Simulation summary

interface between B0.5Sc0.5O0.91N0.39 and GaN by DFT-r2SCAN (remark: a learned potential made the glass) -> insulator density 2.723 g/cm3, high-frequency dielectric constant of the insulator 3.532
interface between Al0.5Sn0.5O1.07N0.46 and Si by DFT-r2SCAN (remark: a learned potential made the glass; this method failed its lab check) -> insulator density 4.866 g/cm3
interface between Y0.7Ge0.3O1.65 and GaN by DFT-r2SCAN (remark: a learned potential made the glass) -> insulator density 4.659 g/cm3, high-frequency dielectric constant of the insulator 3.392
interface between In0.7Ti0.3O1.2N0.3 and 4H-SiC by DFT-r2SCAN (remark: a learned potential made the glass) -> insulator density 5.625 g/cm3, high-frequency dielectric constant of the insulator 5.136
interface between Hf0.8Ti0.2O2 and 4H-SiC by DFT-r2SCAN (remark: a learned potential made the glass) -> insulator density 7.805 g/cm3, high-frequency dielectric constant of the insulator 4.188
interface between Ta0.9La0.1O2.4 and 4H-SiC by DFT-r2SCAN (remark: a learned potential made the glass) -> insulator density 7.070 g/cm3, high-frequency dielectric constant of the insulator 4.065
interface between Ge2Nd2O7 and 4H-SiC by DFT-r2SCAN (remark: a learned potential made the glass) -> insulator density 5.703 g/cm3, high-frequency dielectric constant of the insulator 3.557
interface between P0.7Si0.3O2.35 and 4H-SiC by DFT-r2SCAN (remark: a learned potential made the glass) -> insulator density 1.936 g/cm3, high-frequency dielectric constant of the insulator 1.970
amorphous Y0.8Si0.2O1.6 on monolayer MoSe2 by DFT-r2SCAN (remark: a learned potential made the glass; this method failed its lab check) -> insulator density 4.620 g/cm3, high-frequency dielectric constant of the insulator 3.504
interface between Hf0.6Al0.4O1.8 and GaSb by DFT-r2SCAN (remark: a learned potential made the glass; this method failed its lab check) -> insulator density 6.799 g/cm3, high-frequency dielectric constant of the insulator 3.499
amorphous Si1O1.71N0.19 on monolayer WS2 by DFT-r2SCAN (remark: a learned potential made the glass; this method failed its lab check) -> insulator density 2.292 g/cm3, high-frequency dielectric constant of the insulator 2.270
interface between Hf0.8Mg0.2O1.8 and Si by DFT-r2SCAN (remark: a learned potential made the glass; this method failed its lab check) -> insulator density 8.253 g/cm3, high-frequency dielectric constant of the insulator 3.931
interface between In0.6Y0.4O0.91N0.39 and GaAs by DFT-r2SCAN (remark: a learned potential made the glass; this method failed its lab check) -> insulator density 5.823 g/cm3, high-frequency dielectric constant of the insulator 5.106
interface between Si0.6Pr0.4O1.8 and GaN by DFT-r2SCAN (remark: a learned potential made the glass) -> insulator density 4.162 g/cm3, high-frequency dielectric constant of the insulator 2.950
interface between Hf0.7Nb0.3O1.56N0.39 and GaN by DFT-r2SCAN (remark: a learned potential made the glass) -> insulator density 7.808 g/cm3, high-frequency dielectric constant of the insulator 4.992
amorphous Al0.7Ti0.3O1.65 on monolayer WS2 by DFT-r2SCAN (remark: a learned potential made the glass; this method failed its lab check) -> insulator density 3.057 g/cm3, high-frequency dielectric constant of the insulator 3.242
interface between In0.6Y0.4O1.5 and GaN by DFT-r2SCAN (remark: a learned potential made the glass) -> insulator density 5.985 g/cm3, high-frequency dielectric constant of the insulator 4.089
amorphous Ga2O3 on Si by DFT-r2SCAN (remark: a learned potential made the glass; this method failed its lab check) -> insulator density 4.987 g/cm3, high-frequency dielectric constant of the insulator 3.396
interface between Sn0.6Si0.4O2 and GaN by DFT-r2SCAN (remark: a learned potential made the glass) -> insulator density 4.231 g/cm3, high-frequency dielectric constant of the insulator 2.937
interface between SiO0.44N1.04 and GaN by DFT-r2SCAN (remark: a learned potential made the glass) -> insulator density 2.609 g/cm3, high-frequency dielectric constant of the insulator 3.225
interface between Ga0.6Zr0.4O1.7 and Si3Ge by DFT-r2SCAN (remark: a learned potential made the glass; this method failed its lab check) -> insulator density 5.076 g/cm3, high-frequency dielectric constant of the insulator 3.842
interface between Ge0.9Ca0.1O1.9 and Si3Ge by DFT-r2SCAN (remark: a learned potential made the glass; this method failed its lab check) -> insulator density 3.600 g/cm3, high-frequency dielectric constant of the insulator 2.633
interface between Sm0.9Al0.1O1.5 and GaN by DFT-r2SCAN (remark: a learned potential made the glass) -> insulator density 6.798 g/cm3, high-frequency dielectric constant of the insulator 3.890
interface between Hf0.7Al0.3O1.59N0.18 and SiGe by DFT-r2SCAN (remark: a learned potential made the glass; this method failed its lab check) -> insulator density 7.595 g/cm3, high-frequency dielectric constant of the insulator 4.007
interface between Si0.8Al0.2O1.9 and 4H-SiC by DFT-r2SCAN (remark: a learned potential made the glass) -> insulator density 2.261 g/cm3, high-frequency dielectric constant of the insulator 2.173
interface between MgZrO3 and GaN by DFT-r2SCAN (remark: a learned potential made the glass) -> insulator density 4.395 g/cm3, high-frequency dielectric constant of the insulator 3.787
interface between Si0.8La0.2O1.16N0.5 and GaN by DFT-r2SCAN (remark: a learned potential made the glass) -> insulator density 3.367 g/cm3, high-frequency dielectric constant of the insulator 3.015
amorphous Mg1O0.73N0.18 on Si by DFT-r2SCAN (remark: a learned potential made the glass; this method failed its lab check) -> insulator density 2.819 g/cm3, high-frequency dielectric constant of the insulator 3.378
interface between Mg2Y2O5 and Ge by DFT-r2SCAN (remark: a learned potential made the glass; this method failed its lab check) -> insulator density 4.183 g/cm3, high-frequency dielectric constant of the insulator 3.437
interface between Lu0.9Si0.1O1.55 and 4H-SiC by DFT-r2SCAN (remark: a learned potential made the glass) -> insulator density 8.596 g/cm3, high-frequency dielectric constant of the insulator 3.506
interface between La0.7Ba0.3O1.16N0.13 and GaN by DFT-r2SCAN (remark: a learned potential made the glass) -> insulator density 5.309 g/cm3, high-frequency dielectric constant of the insulator 4.033
interface between P2O5 and ML MoSe2 by DFT-r2SCAN (remark: a learned potential made the glass; this method failed its lab check) -> insulator density 1.923 g/cm3, high-frequency dielectric constant of the insulator 1.993